Q: What does r²SCAN+rVV10 give for the band of the Si-O stretch of OH bonded to Mg and Si (one mode per cell) at the reacting site after the step O-SiMe3* + MgCp2 → O-Mg(C5H5)* + Si(C5H5)Me3 (earlier: SiMe3(NMe2) binds at O-H and loses NMe2 as HNMe2) on α-cristobalite SiO2(101) with 4.9 single silanols per nm² (1.6 nm² cell) (remark: not checked against measurements; the product may have lower forms)?
A: The integrated IR absorption intensity per cell, polarised along the surface normal is 56 km/mol.

Q: What does HSE06 on r²SCAN+rVV10 geometries give for tetragonal P42/nmc ZrO2 with Sr and Nb substituting 3.12% and 6.25% of the cations, respectively (stress-free, one quasi-random Zr29Nb2SrO64 cell) (remark: not checked against measurements)?
A: The ΔE_HOMO relative to the polar Pca2_1 phase, aligned at the anions is -0.15 eV and the lowest unoccupied level relative to that of the polar Pca21 phase, aligned at the anions is 0.21 eV.

Q: What does r²SCAN on HSE06 geometries give for Cl_O–La_Al in alpha-aluminum oxide (charge 0, spin 1/2, about C1 symmetry, nucleus: La with 8 O at 2.16 to 2.81 Å and 1 Cl at 2.61 Å, part of the defect and with the most spin) (remark: this charge is never the stable one; the isotropic part lacks core polarization)?
A: The ¹³⁹La isotropic hyperfine coupling constant is 213 MHz and the lanthanum-139 axial hyperfine parameter b (with A∥ = a + 2b) is 18.4 MHz.

Task: estimate the DD-r²SCAN result for C_Si–Ga_Si in 4H-silicon carbide (P6_3mc) (in its lowest form at each charge) (remark: not checked against measurements).
Answer: relaxation volume of the defect with charge 0 -5.5 Å3, dE_f/dε for biaxial strain in the (001) plane, tension positive, q = 0 176 meV/%, rate of change of the formation energy with uniaxial-stress tensile strain along [100], q = 0, lowest value over orientations 29 meV/% and dE_f/dε for uniaxial stress ∥ [100] (ε > 0 in tension, q = 0, max. over orientations) 90 meV/%

Q: What does r²SCAN+rVV10 give for the band of the Zn-O stretch of O bonded to Al and two Zn (2 modes per cell) at the reacting site after the step O-H* + O-AlCl2* → (O)2AlCl* + HCl (earlier: AlCl3 monomer binds at O-H and loses Cl as HCl) on amorphous InGaZnO4 surface with 6.9 OH groups per nm² (1.2 nm² cell) (remark: not checked against measurements; one small patch, and a learned potential made the glass; other bonds also changed, which the equation doesn't show; the product may have lower forms)?
A: The integrated IR absorption intensity per cell, polarised along the surface normal is 29 km/mol.

Task: estimate the PBEsol on HSE06 geometries result for the Si_Y defect in C-type yttria (charge 0, spin 1/2, on the Y site with 6 O at a mean 2.28 Å, about C1 symmetry, nucleus: Y with 6 O at 2.22 to 2.75 Å, 3.9 Å from the atom with the most spin) (remark: hardly checked against measurements for such a metal; this charge is never the stable one; the orbital term is left out, and may be large; the isotropic part lacks core polarization).
Answer: isotropic part of the ⁸⁹Y hyperfine tensor -66.7 MHz and ⁸⁹Y dipolar hyperfine coupling constant T (A∥ = A_iso + 2T) -4.54 MHz

Q: What does RPBE on r²SCAN geometries give for Pt migration by the vacancy mechanism in IrAl (Pm-3m) (on Al's site, paired with a vacancy of Al) (remark: not checked against measurements; an upper bound; activation energies built on it missed their lab check)?
A: The 3D migration barrier is 2.38 eV and the E_saddle,max (solute hops) − E_min (solute–vacancy pair) is 1.20 eV.

Q: What does PBEsol give for a single Co adatom on Ru(0001) with Bi in a quarter of its top layer (remark: the adatom is metastable, as it's lower once it enters or rearranges the surface; the clean slab's structure differs between functionals; the added element's arrangement is assumed)?
A: The shortest distance to an Ru atom at the most stable adsorption site is 2.33 Å, the Δz from the clean surface's topmost atom, at the most stable binding site is 0.68 Å, the Bader charge at the lowest-energy site is 0.02 e and the magnitude of the adatom's Hirshfeld magnetic moment (spin only) at the lowest-energy site is 1.57 Bohr magnetons.

Q: What does r2SCAN give for a Ga atom (bonded to 4 O; 3.86 Å from the defect) at an O vacancy with two H 3.4 and 5.8 Å away (charge +2; as one H on metal and a hydroxyl; the missing O was bonded to 2 Ga and 1 Zn; the metals nearest to the vacant site are Ga at 1.7 Å, Ga at 2.0 Å, Zn at 2.2 Å, Ga at 3.3 Å and Zn at 3.4 Å) in amorphous Ga-Zn-O with Ga:Zn = 2:1 (remark: not checked against measurements; a learned potential made the glass; includes a lasting rearrangement of the glass; without the cell's charged background, about 0.2 eV higher per unit of positive charge; with the core hole its sign may differ)?
A: The initial-state contribution to the Ga 1s binding energy shift from the average over Ga atoms in the defect-free film is 0.00 eV and the Ga 1s binding energy shift in the initial-state approximation, relative to the same atom without the defect is -0.19 eV.

Q: What does RPBE give for Cu diffusion along the coincidence interface of Ru(0001) with β-Si3N4(0001) (matched at 25:3 surface cells, rotated by 30°, Si3N4 strained by 2.6% and 2.6%) (remark: the same calculation in r2SCAN missed its lab check; an idealized interface)?
A: The Em(Cu_Ru–V_Ru) along [2-1-10] is 2.26 eV, the Em(Cu_Ru–V_Ru) along [01-10] is 2.26 eV, the Cu interstitial(cy) migration barrier along [2-1-10] is 2.17 eV and the Cu interstitial(cy) migration barrier along [01-10] is 2.17 eV.

Task: estimate the r2SCAN result for an O atom (bonded to 2 In and 2 Zn; 3.86 Å from the defect) at an O vacancy with one H 3.8 Å away (charge -1; as H on metal; the missing O was bonded to 3 In and 1 Zn; the metals nearest to the vacant site are Zn at 1.8 Å, In at 1.8 Å, In at 2.2 Å, Zn at 2.9 Å and In at 3.2 Å) in amorphous In-Zn-O with In:Zn = 2:1 (remark: such values missed their lab check; a learned potential made the glass; it may ionize in a larger cell; metals trap two of the electrons, and in HSE06 such forms are almost never as stable as charge +1).
Answer: ¹⁷O quadrupole coupling constant (C_Q) 2.27 MHz and electric field gradient asymmetry parameter 0.45

Q: What does HSE06 give for the Ag_Hf defect in ordered Hf0.5Zr0.5O2 (Pc) (polar orthorhombic phase, Hf and Zr in alternate (001) planes, charge 0, spin 1/2, about C1 symmetry)?
A: The spin population summed over all Ag atoms is 0.04 electrons, the spin population summed over all Hf atoms is -0.01 electrons, the spin population summed over all O atoms is 0.99 electrons and the spin population summed over all Zr atoms is -0.02 electrons.

Q: What does RPBE//rev-vdW-DF2 give for the reaction Al(C2H5)F2* → Al(C2H5)F* + F* on Al-terminated D023-ZrAl3(110)?
A: The activation energy from the adsorbed reactant is 0.37 eV and the apparent activation barrier, referenced to the gas-phase reactant is -0.93 eV.

Q: What does ωB97M-V/C-PCM//B3LYP-D4 give for Si-C bond oxidation of Si(OH)F2-CH2SiH3 (cluster model for SiC or SiCO) by aqueous HO2⁻ (3 further explicit waters, etchant at 1 mol/L, multistep oxidation) (remark: this method missed its lab check)?
A: The Gibbs energy change ΔG for forming the prereaction complex from the separated reactants at 25 °C is -31.3 kJ/mol, the Gibbs free energy of the first transition state (Si-O bond formation) relative to the separated reactants at 25 °C is 12.8 kJ/mol, the G_rel of the intermediate (adduct, 25 °C, separated reactants as reference) is -27.9 kJ/mol and the Gibbs free energy of the product complex relative to the separated reactants at 25 °C is -352.8 kJ/mol.

Task: estimate the r²SCAN+rVV10//rev-vdW-DF2 result for the dissociation of adsorbed HCOOH to adsorbed HCO and OH on the Rh(111) surface with PF3 preadsorbed at a coverage of 3.0 nm⁻² (1.01 nm² cell) (remark: the same calculation in rev-vdW-DF2 missed its lab check on clean surfaces' barriers; the barrier may be too high, as the path starts above the reactants' lowest state; the slab's lower magnetic state isn't used).
Answer: activation energy from the adsorbed reactant 0.51 eV and Ea,rev (from separately adsorbed products) 0.68 eV

Q: What does r2SCAN give for the nearest metal to an H on metal at an O vacancy holding two H (charge 0) in amorphous In-Ga-O with In:Ga = 2:1 (remark: such values missed their lab check, which had only other elements; a learned potential made the glass; some sites aren't minima in HSE06; some sites include a lasting rearrangement of the glass)?
A: The absolute value of C_Q(¹¹⁵In), averaged over 7 In-occupied sites is 191 MHz, the ¹¹⁵In C_Q magnitude (min. of 7 In sites) is 111 MHz, the largest ¹¹⁵In NMR quadrupolar coupling magnitude C_Q among 7 sites where the atom in question is indium is 422 MHz, the site-to-site variation in the absolute ¹¹⁵In quadrupole coupling constant C_Q (1σ, 7 indium sites) is 107 MHz, the mean ¹¹⁵In abs(C_Q), 3 sites bonded to 4 O and 1 H is 244 MHz and the mean ¹¹⁵In abs(C_Q), 4 sites bonded to 5 O and 1 H is 151 MHz.

Task: estimate the r2SCAN result for an O atom (bonded to 2 Ga and 2 Zn; 3.16 Å from the defect) at interstitial H (charge -1; as a hydroxyl; nearest metals Ga at 2.5 Å, Zn at 2.6 Å, Zn at 2.7 Å, Ga at 2.7 Å and Ga at 3.6 Å) in amorphous Ga-Zn-O with Ga:Zn = 1:1 (remark: not checked against measurements; a learned potential made the glass; metals trap two of the electrons; includes a lasting rearrangement of the glass; without the cell's charged background, about 0.2 eV higher per unit of positive charge; with the core hole its sign may differ).
Answer: initial-state contribution to the O 1s binding energy shift from the average over O atoms in the defect-free film 0.47 eV and O 1s binding energy shift in the initial-state approximation, relative to the same atom without the defect -0.24 eV

Task: estimate the PBEsol ΔSCF on r²SCAN+rVV10 geometries result for a Ta atom (bonded to 5 Cl, and to 4 Al of the surface) of intact adsorbed TaCl5 on bare Al(111) surface (coverage 0.91 per nm²) (remark: not checked against measurements; less sure for a transition metal in a compound).
Answer: EB(Ta 4f7/2) + Φ(adsorbate-free surface) − EB(Ta 4f7/2 of Ta bonded to 5 Cl in gas-phase TaCl5) -5.43 eV

Q: What does r²SCAN on HSE06 geometries give for Pd on Si's site in β-Si3N4 (P63/m) (charge 0, spin 1, about C1 symmetry, nucleus: N with 2 Si at 1.71 to 1.72 Å and 1 Pd at 1.88 Å, 1.88 Å from the atom with the most spin) (remark: the ground state is unsure; in a test radical the isotropic part was over 25% off the all-electron value)?
A: The isotropic hyperfine parameter A_iso of ¹⁴N is 10.8 MHz and the dipolar hyperfine coupling T of ¹⁴N (A∥ = A_iso + 2T) is 6.17 MHz.

Q: What does r²SCAN+rVV10 give for initially bare rutile GeO2(110), after adsorbing 8.4 HCl per nm² (1.07 nm² cell) (remark: sensitive to the slab's thickness)?
A: The pre-modification mean Bader charge of surface Ge that becomes bonded to 1 added Cl is 2.53 e, the average Bader charge on surface Ge atoms with 1 added Cl, after surface modification is 2.48 e, the pre-modification average Ge–O back-bond distance (bonds that remain unbroken) at surface Ge sites that bind 1 added Cl is 1.852 Å and the mean interatomic distance along intact Ge–O back bonds in the modified surface, for surface Ge binding 1 added Cl is 1.910 Å.

Task: estimate the RPBE result for C at the coincidence boundary between Rh (111) and TiN (001) (one solute atom per 1.00 nm², matched at 16:11 surface cells, rotated by 4.3°, TiN strained by 2.4% and -0.8%) (remark: not checked against measurements; an idealized interface, with no sites tried inside the TiN).
Answer: E_seg,min (from a bulk Rh interstitial site, negative if bound) -0.66 eV

Task: estimate the RPBE result for Al diffusion in Cu (bulk) (remark: the same calculation in r2SCAN missed its lab check).
Answer: sum of migration energy and any defect formation energy 1.64 eV

Task: estimate the RPBE on r²SCAN geometries result for Sn in solid solution in Ni2Al3 (P-3m1) (rich limits set by the pure elements or spontaneous vacancies, ignoring other compounds) (remark: the same calculation in r2SCAN missed its lab check; this route is in doubt).
Answer: Q (V_Ni mechanism, equilibrium, Ni-rich, from the most stable site) 6.35 eV, equilibrium activation energy for diffusion by the Al vacancy mechanism, relative to its most stable site (Ni-rich limit) 2.38 eV, equilibrium activation energy for diffusion by the Ni vacancy mechanism, relative to its most stable site (Al-rich limit) 2.39 eV and Q (V_Al mechanism, equilibrium, Al-rich, from the most stable site) 3.38 eV

Q: What does PBEsol give for Rh_4 on fully CH3-terminated Si(111) (one CH3 on each top Si atom) (lowest form found, unreacted with the surface) (remark: the same calculation in r2SCAN+rVV10 missed its lab check; may include a change of the surface itself; an atom lies within the surface; the lowest form lies wholly beneath the top layer; a much lower form may have been missed; the flat form isn't level)?
A: The cluster binding energy per atom vs. separated adatoms on the surface (positive = bound) is 0.82 eV, the reaction energy for cluster(N) → cluster(N−1) + isolated adatom, all adsorbed is 1.43 eV, the energy per atom relative to the bulk metal is -0.08 eV and the binding energy per atom relative to free atoms (positive = bound) is 6.75 eV.

Task: estimate the PBEsol on r²SCAN+rVV10 geometries result for a shorted capacitor of polar (Pca21) HfO2 (111) between Ru(0001) electrodes (6 cation planes thick, hcp Ru strained to fit the film, abrupt single-domain model, polarization counted from cubic fluorite, with 1/2 F added for each outermost cation at its top interface) (remark: not checked against measurements).
Answer: polarisation-induced change in mean electron barrier Δφn (both interfaces, up state minus down state) -0.24 eV and [E(P↑) − E(P↓)]/A -0.31 J m-2

Q: What does r2SCAN give for the 17 non-hydroxyl O atoms (those within 4 Å of the defect) at an O vacancy holding two H (charge +2; as one H on metal and a hydroxyl; the missing O was bonded to 2 In and 2 Zn; nearest metals In at 1.9 Å, Zn at 2.1 Å, Zn at 2.2 Å, Ga at 3.1 Å and In at 3.2 Å) in non-crystalline In–Ga–Zn oxide with [In]:[Ga]:[Zn] = 1:1:4 (remark: not checked against measurements; a learned potential made the glass; without the cell's charged background, about 0.2 eV higher per unit of positive charge)?
A: The average defect-induced change in the initial-state O 1s binding energy of the same atoms is 0.18 eV.

Task: estimate the rev-vdW-DF2 result for subsurface interstitial N under the Nb(110) surface (1.6 N atoms/nm², most stable site up to 2.15 Å deep).
Answer: N height above the topmost atoms of the clean surface -0.96 Å, shortest d(N–Nb) 2.01 Å and AIM atomic charge q_N -1.62 e

Task: estimate the r²SCAN+rVV10 result for parallel bilayer GaSe with AbbA BccB stacking (at -4% biaxial strain, sites lettered from the bottom, anions in capitals) (remark: not checked against measurements).
Answer: computed bandgap energy 2.45 eV

Task: estimate the r²SCAN + Kubo-Greenwood on PBEsol geometries result for randomly located carbon interstitial defects (C_i) in cobalt disilicide (Fm-3m) (2.9 per 100 lattice sites, begun on the site that a DFT search chose, atoms at rest, averaged over directions) (remark: not checked against measurements; the interstitials may not be on their most stable site; another site could change it twofold or more).
Answer: ρ_res 29.2 micro-ohm cm and ρ_res/c (c = defect concentration) 10 μΩ cm per % of sites

Task: estimate the r2SCAN result for Ta substituting for Ni at the Σ9 (221)[1-10] symmetric tilt grain boundary in CsCl-type NiAl (substituting for Ni 2.7 Å from the boundary plane, one solute atom per 0.74 nm²) (remark: not checked against measurements).
Answer: solute segregation energy, referenced to a substitutional site in bulk NiAl (negative values favour segregation) -0.35 eV

Q: What does HSE06 give for an O vacancy near the interface of amorphous Al2O3 on bixbyite In2O3(001) (4.1 Å into the amorphous Al2O3 from interface 2, at a site bonded to 3 Al) (remark: one site in one model)?
A: The total spin magnetization in charge state +2 is 0.00 Bohr magnetons and the smallest Al-Al interatomic distance across the vacant site (charge state +2) is 3.05 Å.

Q: What does r²SCAN-D4/SMD//B3LYP-D4 give for Si–N bond cleavage by aqueous H2PO4⁻ in the silicon nitride cluster model Si(NH2)2F-NHSiH3 (3 further explicit waters, etchant at 1 mol/L, associative path) (remark: this method missed its lab check; no saddle was found, so a constrained structure stands in for it)?
A: The ΔG(TS3, Si–N cleavage) vs. separated reactants at 25 °C is 9.1 kJ/mol.